| formula | system | method | remark | result |
|---|---|---|---|---|
| alpha-GaN | beryllium–manganese defect pair (Be(Ga)–Mn(Ga)), ground-state configuration in each charge state | HSE06 | not checked against measurements | change in defect formation energy at -1.5% volumetric strain under hydrostatic deformation, charge state 0 -147 meV; change in defect formation energy at +1.5% volumetric strain under hydrostatic deformation, charge state 0 134 meV; ΔE_form (+2% biaxial strain, (001) plane, q = 0) 222 meV; change in defect formation energy at -1% strain under uniaxial stress along [100] for charge state 0, most favorable orientation -79 meV; change in defect formation energy at +1% strain under uniaxial stress along [100] for charge state 0, most favorable orientation -1 meV |
| Ti-doped antipolar orthorhombic Pbca Hf0.25Zr0.75O2 with 3.12% of the cation sites occupied by Ti | zero stress, one Zr24Hf7TiO64 special quasirandom structure (SQS) | PBEsol | not checked against measurements | minimum pseudocubic lattice parameter 5.005 Å; intermediate pseudocubic lattice parameter 5.058 Å; largest pseudocubic lattice parameter 5.233 Å |
| 4H-SiC(0001), with one OH on each top Si atom | ordered monolayer of the silanetriol C11H27NO3Si (O-H* + R-Si(OH)3 → O-Si(OH)2R* + H2O, R = 11-aminoundecyl), coverage 4.88 molecules nm⁻², 2 per surface cell | optB88-vdW on rev-vdW-DF2 geometries | this kind of calculation missed its lab check; on the hexagonally stacked one of this polytype's two terraces; such changes were mostly too negative; the silanes aren't cross-linked; the uncoated slab has two close forms, which differ in work function | work function shift ΔΦ on coating (vacuum-level step, excluding band bending) 0.43 eV |
| hydroxylated monoclinic ZrO2(-111), with 4.5 bridging OH per nm² | reaction O-Zr(OMe)3* + H2O → O-Zr(OH)(OMe)2* + MeOH (co-reactant's ligand exchange; following O-H* + Zr(OMe)4 → O-Zr(OMe)3* + MeOH; the grafted Zr is bonded to two O of the surface), 1.33 nm² cell | HSE06-D3(BJ)//r2SCAN+rVV10 | - | computed electronic gap of the thin slab model with its surface states prior to the reaction step 5.54 eV; pre-reaction HOMO level of the slab relative to E_vac -6.83 eV; lowest unoccupied energy level of the starting slab with respect to vacuum -1.29 eV; computed band gap of the thin slab at the transition state (surface states included) 5.54 eV; computed thin-slab band gap including surface states after the reaction and removal of any gaseous product 5.54 eV; energy of the slab's highest occupied state with respect to vacuum after reaction and desorption of any gaseous byproduct -6.84 eV |